formula & space group & system & theory & remark & result \\
\hline
α-cristobalite SiO2(101) surface with 4.9 single silanol groups per nm² & - & band of the bend of OH bonded to Hf and Si (one mode per cell) at the reacting site after the step O-HfCl3* + O → O-HfOCl2* + Cl (earlier: HfCl4 binds at O-H and loses Cl as HCl), cell area 1.6 nm² & r²SCAN+rVV10 & the product may have lower forms & fraction of the band's vibrational character from the assigned motion 78 % \\
Si dangling bond with one Ge, one O and one Si neighbour near the interface of HfO2/SiO2 on (001)-oriented Si0.5Ge0.5 strained to Si & - & 0.4 Å into the Si0.5Ge0.5 from interface 4, the lower (001) face of Si0.5Ge0.5 against SiO2, total charge -1, reaction: Si-H + H in a bond of the channel → bare Si + H2 & DFT (r2SCAN) & one path at one site in one model; the bonds that change differ from those named; only H's modes are counted; the same calculation in HSE06 missed its lab check & forward-barrier shift from zero-point motion with hydrogen -0.121 eV; zero-point energy of the transition state minus that of the reactant state, with deuterium -0.086 eV; ΔZPE‡_rev (H) -0.046 eV; ΔE_ZPE,rev (D) -0.033 eV; zero-point energy correction to the reaction energy, with hydrogen -0.075 eV; ZPE correction to ΔE_rxn with D in place of H -0.053 eV \\
inward sulfur diffusion at TiSi2(111) (C54 phase, Si-terminated) & - & axes a < b < c, 1.5 S atoms/nm², from its most stable site up to 2.15 Å deep to that 2.15 to 4.3 Å deep & BEEF-vdW on rescaled rev-vdW-DF2 geometries & not checked against measurements; the clean surface is partly reconstructed; a host atom moved far off its site; metastable, as a structure with a displaced host atom lies lower; the saddle leads to a state with a displaced host atom; not the effective barrier, as the route passes a lower minimum that would trap the atom & saddle-point energy relative to the initial site, ZPE not included 2.19 eV \\
MgAl2O4 spinel & Fd-3m & Ni on Al's site & hybrid DFT (HSE06) & this method missed its lab check on levels & zero-phonon line (ZPL) for electron capture at q = 0 4.59 eV; structural relaxation energy after a defect of charge 0 captures an electron 1.47 eV; mean phonon energy ħω for electron capture at q = 0 81 meV; Huang–Rhys factor S (lower bound, electron capture, q = 0) 18.2; classical electron capture barrier ΔEb (initial charge 0) 1.65 eV; free-to-bound emission peak (radiative electron capture, initial q = 0) 3.12 eV \\
dissociation of adsorbed CH2OH into adsorbed CHOH and H on Ir(100) & - & - & harmonic transition-state theory on rev-vdW-DF2 & this method missed its lab check on barriers; the saddle is mainly another motion than the bond's breaking & base-10 logarithm of the forward reaction rate constant in s⁻¹ at 200 °C 10.4; base-10 logarithm of the forward reaction rate constant in s⁻¹ at 300 °C 10.9; base-10 logarithm of the forward reaction rate constant in s⁻¹ at 400 °C 11.3; log₁₀(k_−1/s⁻¹), reverse step, per site with θ = 1 for each reacting adsorbate, T = 300 °C 4.5 \\
cleavage of the Si–N bond of the silicon nitride cluster model SiF3-N(SiH3)2 by HF in aqueous solution & - & no added explicit waters, c(etchant) = 1 mol dm⁻³, via an associative pathway & ωB97M-V/SMD//B3LYP-D4 & this method missed its lab check; ωB97M-V's Si-N barriers are far below those from measured etch rates & activation free energy at 25 °C (largest rise from the reactants or any earlier minimum) 96.1 kJ/mol; log10 of the Eyring rate constant per bond (s⁻¹) at 25 °C and 1 M etchant -4.1; log k2 (Eyring, per bond, k2 in M⁻¹ s⁻¹, 25 °C, infinite dilution) -4.1 \\
one zirconium atom on free-standing monolayer 1H-MoSe2 with oxygen in place of one selenium of the upper face & - & adatom arriving from the upper side, at its relaxed position & r²SCAN+rVV10 & - & q_Bader(Zr) 1.63 e; Hirshfeld-partitioned spin magnetization on Zr 0.34 μB; total magnetization 2 μB; shortest Zr-O distance 2.05 angstrom; shortest Zr-Se distance 2.48 angstrom; shortest Zr-Mo distance 2.71 angstrom \\
a-InGaZnO (In:Ga:Zn = 2:1:3) & - & O atom (bonded to 2 In and 2 Zn; 2.62 Å from the defect) at interstitial H (charge +1; as a hydroxyl; nearest metals In at 2.6 Å, Ga at 2.6 Å, In at 2.7 Å, In at 3.1 Å and In at 3.2 Å) & DFT (r2SCAN) & not checked against measurements; a learned potential made the glass; includes a lasting rearrangement of the glass; without the cell's charged background, about 0.2 eV higher per unit of positive charge; with the core hole its sign may differ & initial-state oxygen 1s core-electron binding energy minus its mean value in the film without defects 0.08 eV; initial-state oxygen 1s core-electron binding energy minus that of the same atom without the defect -0.15 eV \\
Ru(0001), with a quarter layer of O in hcp hollows (2×2) & - & band of the antisymmetric deformation of CH3 bonded to C (the higher in wavenumber of 2 such; 3 modes per cell) at the reacting site after the step ZnEt2 → ZnEt* + Et*, 1.0 nm² cell & DFT (PBEsol) & not checked against measurements; the product may have lower forms & infrared band strength per cell for out-of-plane polarisation 0.7 km/mol \\
amorphous In-Zn oxide (In:Zn = 1:2) & - & O atom (bonded to 2 In and 2 Zn; 2.77 Å from the defect) at interstitial H (charge -1; as a hydroxyl; nearest metals Zn at 2.5 Å, Zn at 2.5 Å, In at 2.7 Å, In at 2.9 Å and Zn at 3.0 Å) & DFT (r2SCAN) & not checked against measurements; a learned potential made the glass; it may ionize in a larger cell; metals trap two of the electrons, and in HSE06 such forms are almost never as stable as charge +1; includes a lasting rearrangement of the glass; without the cell's charged background, about 0.2 eV higher per unit of positive charge; with the core hole its sign may differ & initial-state oxygen 1s core-electron binding energy minus its mean value in the film without defects -0.23 eV; initial-state oxygen 1s core-electron binding energy minus that of the same atom without the defect -0.11 eV \\
amorphous HfO2 on amorphous InGa3Zn2O8 & - & Hf atom (bonded to 5 O at 1.94 to 2.41 Å and 1 F at 1.99 Å; bonded to the added F; 0.6 Å into the amorphous HfO2 from the interface) at an O vacancy with added F (charge +1; 1.1 Å into the amorphous InGa3Zn2O8 from the interface) in a stack & HSE06 ΔSCF & atoms' shifts narrowly missed their lab check; one small model of the interface; includes a wider rearrangement of the stack; the frozen core made Hf's shifts 21% too large in test molecules & Hf 4f binding energy shift relative to the average inside the defect-free amorphous HfO2 0.34 eV \\
reaction MoO2(acac)2* → MoO(acac)2* + O* on Mo(321) precovered with 7.8 O per nm² & - & 1.67 nm² cell, acac: acetylacetonate & harmonic transition-state theory on r²SCAN+rVV10//rev-vdW-DF2 & the same calculation in rev-vdW-DF2 missed its lab check on clean surfaces' barriers; the barrier may be far too high, as the top wasn't joined to the reactant; no saddle, as the path falls straight to the products; may be too fast, as any rise to the separated fragments isn't counted & base-10 logarithm of the forward reaction rate constant in s⁻¹ at 200 °C 6.3; base-10 logarithm of the forward reaction rate constant in s⁻¹ at 300 °C 7.0; base-10 logarithm of the forward reaction rate constant in s⁻¹ at 400 °C 7.6; decadic logarithm of the reactive sticking coefficient at 300 °C in the absence of blocking by the layer 0.0 \\
HCl adsorbed on Al/Cu-terminated θ-CuAl2 (101) slab & - & - & optB88-vdW//rev-vdW-DF2 & the same calculation in rev-vdW-DF2 missed its lab check on binding energies & Gibbs free energy change on adsorption (harmonic) at 200 °C and 10 Pa 0.67 eV; Gibbs free energy change on adsorption (harmonic) at 300 °C and 10 Pa 0.86 eV; Gibbs free energy change on adsorption (harmonic) at 400 °C and 10 Pa 1.05 eV \\
bond cleavage in CH3CH(CH3)OH* yielding CH3C(CH3)OH* and H* on the (111) facet of Rh after preadsorption of 1.9 C5H4Et per nm² & - & surface cell area 1.57 nm² & r²SCAN+rVV10//rev-vdW-DF2 & the same calculation in rev-vdW-DF2 missed its lab check on clean surfaces' barriers; the slab's lower magnetic state isn't used & activation barrier relative to the adsorbed reactant 0.84 eV \\
cristobalite-like germanium diselenide & I-42d & interstitial Ni atom (Ni(i)) & r²SCAN+rVV10 with HSE06 band edges & a lower state may be missing; such peaks were too low in GaN & PL band maximum ħω_max for radiative capture of a VBM hole in charge state 0 1.04 eV \\
(0001) face of hexagonal-phase La2O3 after hydroxylation, with OH at an areal density of 10.0 nm⁻² & - & surface O atom (bonded to 3 La, and to Hf of the adsorbate; 0.3 Å below the adsorbate-free surface's top heavy atom) beside the adsorbed product of the step O-Hf(NEtMe)3* + H2O → O-Hf(NEtMe)2(OH)* + HNEtMe (earlier: Hf(NEtMe)4 binds at O-H and loses NEtMe as HNEtMe), θ = 0.83 nm⁻² & r²SCAN ΔSCF on r²SCAN+rVV10 geometries & its lab check passed, but had no case like this; one of several forms of this termination; the surface is metastable, as it has a lower form; the substrate's O line converged slowly; the product may have lower forms; a little less sure, as it converged slowly & EB(O 1s) − EB(substrate O 1s) 0.35 eV; core-hole screening contribution to the O 1s BE shift relative to the substrate signal 0.28 eV \\
non-crystalline In-Zn oxide of metal composition In:Zn = 1:1 & - & In atom (bonded to 5 O; 3.98 Å from the defect) at interstitial H (charge -1; as H on metal; nearest metals Zn at 1.7 Å, Zn at 1.8 Å, Zn at 2.8 Å, Zn at 3.1 Å and In at 3.5 Å) & DFT (r2SCAN) & such values missed their lab check, which had only other elements; a learned potential made the glass; usually not the lowest form at this charge & ¹¹⁵In NQCC (C_Q) 308 MHz; quadrupole asymmetry parameter η 0.53 \\
ordered Hf0.5Zr0.5O2 & Pc & H–F defect pair (H(i)–F(O)), 1Hf+2Zr-coordinated O site (mean 2.11 Å), net spin polarization 1 μB in the +1 charge state and 0 μB in the 0 charge state, 0 state taken in its metastable configuration & HISS + one-dimensional multiphonon theory with HSE06 coupling & one charge is never the lowest (negative U); from an extrapolated curve; other routes probably dominate; such values missed their lab check badly, and real capture can be far faster & electron-capture cross section of the +1 charge state at 300 K, direct multiphonon process 2.7e-16 cm² \\
zinc-blende InP & F-43m & N on P's site next to P on In's site, charge 0, C3v symmetry, local vibrational mode: the 2nd highest of 7 found about its light atoms, 2-fold degenerate & PBEsol at r²SCAN's lattice & further local modes may be missing & harmonic vibrational frequency (64-site supercell, single k-point) 363 cm-1 \\
Si vacancy near the interface of nitridated SiO2 with the polar faces of 4H-SiC & - & 3.2 Å into the 4H-SiC from interface 1, the Si face, (0001), of 4H-SiC against nitrided SiO2, at a site bonded to 4 C & HISS & one site in one model; a metastable level in HSE06; the defect moves or rebonds away from this site; its rebonding leaves an atom further out short of a bond; the same calculation in HSE06 missed its lab check & Et − Ev (+1/-1), 4H-SiC 2.15 eV \\
α-aluminum oxide & - & Zr–Y defect pair (Zr(Al)–Y(Al)), charge 0, spin 1/2, about C3 symmetry, nucleus: O with 3 Al at 1.81 to 1.96 Å and 1 Y at 2.08 Å, 4.07 Å from the atom with the most spin, mean of 3 alike & hybrid DFT (HSE06) & - & Fermi contact hyperfine coupling a_iso of ¹⁷O -1.52 MHz; electron–nuclear dipolar coupling constant T for ¹⁷O (A∥ = A_iso + 2T) -0.65 MHz; eQV_zz/h at the ¹⁷O nucleus 3.30 MHz; η 0.75; Voronoi spin population of the atom 0.005 electrons; p contribution to the site's PAW-sphere spin magnetisation 0.002 electrons \\
HiPr-amd adsorbed on Al-terminated Ni2Al3(10-11) & - & HiPr-amd: N,N'-diisopropylacetamidine & rev-vdW-DF2 & - & nearest-neighbour C_ads–Al_surf distance 2.12 angstrom; nearest-neighbour N_ads–Al_surf distance 1.97 angstrom; longest carbon-carbon bond length in the adsorbate 1.53 angstrom; longest C–N bond in the adsorbed species 1.56 angstrom \\
amorphous Ga-Zn oxide (Ga:Zn = 1:1) & - & Ga atom (bonded to 4 O; 3.34 Å from the defect) at an O vacancy holding one H (charge +1; as H on metal; the missing O was bonded to 2 Ga and 1 Zn; nearest metals Ga at 1.8 Å, Ga at 1.9 Å, Zn at 2.6 Å, Zn at 2.9 Å and Ga at 3.3 Å) & LAK on r²SCAN geometries & such values missed their lab check; a learned potential made the glass & gallium-71 quadrupolar coupling C_Q 30.8 MHz \\
H-terminated Ge(111) (one H per surface Ge atom) & - & band of the Mo-Cl stretch of Cl bonded to Mo (mixed with the skeletal bend at Mo bonded to Cl, Ge and two O; one mode per cell) at the reacting site after the step Ge-H* + MoO2Cl2 → Ge-MoO2Cl* + HCl, cell area 1.2 nm² & rev-vdW-DF2 & the product may have lower forms & mean length of the bonds involved in the stretch 2.265 angstrom \\
m-hafnia & - & Ti–F defect pair (Ti(Hf)–F(O)), charge +1, on the O site with 3 Hf at 2.04 to 2.14 Å, atom: F with 1 Ti at 2.14 Å, 2 Hf at 2.18 to 2.27 Å and 6 O at 2.48 to 2.76 Å, part of the defect & r²SCAN ΔSCF & such values missed their lab check, which had only other elements & ΔEB(F 1s) relative to F_O (q = +1) -0.50 eV; F 1s initial-state CLS vs. F_O (q = +1) -0.38 eV; F 1s XPS shift due to final-state effects (referenced to fluorine substituting for oxygen in the +1 charge state) -0.12 eV \\
4H-silicon carbide & - & complex of vanadium incorporated on the Si sublattice and P incorporated on the C sublattice, 4H polytype, +1 charge state, Cs symmetry close to C_3v & DFT (r2SCAN) & - & mean separation of the defect's phosphorus atom from 3 neighbouring silicon atoms 2.164 angstrom; total spin moment m_spin 1 μB \\
La-doped polar orthorhombic ZrO2 (Pca2₁) with La on 6.25% of cation sites and charge-compensating vacancies on 1.56% of O sites & - & lattice-matched to the polar phase's (111) plane under -3% biaxial strain, own minimum-energy orientation, cation disorder from a single Zr30La2O63 SQS & HSE06 on r²SCAN+rVV10 geometries & not checked against measurements & offset of the highest occupied level from that of the polar Pca2_1 film, aligned at the anions 0.00 eV; E_CBM − E_CBM(polar Pca21 film), aligned at the anions 0.01 eV \\
MeOH adsorbed on Si(100)-(2×1), with one Br on each dimer atom & - & 0.85 intact molecules per nm² & RPBE-D3//r²SCAN+rVV10 & not checked against measurements & E_slab+ads − E_slab − E_ads,free -0.23 eV \\
diamond (carbon) & - & substitutional Fe atom (Fe(C)), charge 0, atom: C with 3 C at 1.51 Å and 1 Fe at 1.74 Å, 1.7 Å from the defect & PBEsol ΔSCF on r²SCAN geometries & such values missed their lab check; one k-point can split like atoms by about 0.3 eV & C 1s binding energy shift with respect to the pristine bulk -1.24 eV \\
Al7BN8 & Cm & Be incorporated on the Al sublattice (Be(Al)), ordered alloy, Wyckoff position 4b, coordinated by 4 N at an average distance of 1.90 Å & r²SCAN with HSE06 band edges & the host's gap may be too narrow; this method missed its lab check & (2+/+) double donor level above the valence band 0.82 eV; (2+/+) double donor level below the conduction band 4.27 eV; (+/−) transition level above the valence band 1.79 eV; (+/−) transition level below the conduction band 3.30 eV \\
interstitial O atom in the vicinity of the a-HfO2/a-Al2O3 interface & - & a-HfO2, 3.2 Å from interface 2, neighbours 1 Al + 1 Hf + 1 O at q = +2, 1 Al + 2 Hf at q = -2 & HISS & one site in one model; the same calculation in HSE06 missed its lab check & effective U for charge state 0 1.20 eV \\
ordinary near-interface As–As bond in Al2O3/In0.5Ga0.5As(001) (As-terminated substrate) & - & 1.2 Å into the In0.5Ga0.5As from interface 1, the upper As-terminated (001) face of In0.5Ga0.5As against Al2O3, total charge 0, reaction: among the atoms of As-As + NH3, a step that breaks As-Al, O-Al and N-H and forms As-H & r²SCAN+rVV10 & one path at one site in one model; the reactants have a lower arrangement; not checked against measurements & energy of the initial state with respect to the neutral site plus free NH3 -0.43 eV \\